formula & symmetry & case & theory & remark & E$_{f}$ [eV per atom] \\
\hline
trigonal GaB$_{2}$P$_{2}$Sb & P3m1 & - & MS2 & doubtful: it includes the strain energy of another functional's geometry & 0.0 \\
trigonal HfMo$_{3}$V$_{2}$N$_{6}$ & P3m1 & - & MACE-MPA-0 (machine-learned potential) & - & -0.7 \\
tetragonal MoPt$_{5}$Cu$_{4}$ & P4/mmm & - & SOGGA & doubtful: it includes the strain energy of another functional's geometry & -0.2 \\
monoclinic VAg$_{5}$ & P2/m & - & SOGGA & doubtful: it includes the strain energy of another functional's geometry & 0.2 \\
trigonal Zr$_{6}$Ge$_{2}$N & P-31m & - & PBEsol & - & -0.6 \\
Ca2LaAuTe4 & P2/m & - & r2SCAN & - & -1.4 \\
cubic Laves phase UIr$_{2}$ & - & - & LDA & doubtful: it includes the strain energy of another functional's geometry & -0.4 \\
Pb3HgSSe3 & Cm & - & PBEsol & - & -0.4 \\
AsSeF & P63mc & - & WC & - & -0.9 \\
monoclinic Li$_{2}$HgSiS$_{3}$Se & Cm & Cm order with 50% unlike pairs & PET-OMat-S (machine-learned potential) & - & -0.8 \\
tetragonal V$_{7}$Sn & I4/mmm & - & PBEsol & - & 0.0 \\
monoclinic YScTl$_{2}$Se$_{4}$ & P2/m & - & PET-OMat-S (machine-learned potential) & - & -1.3 \\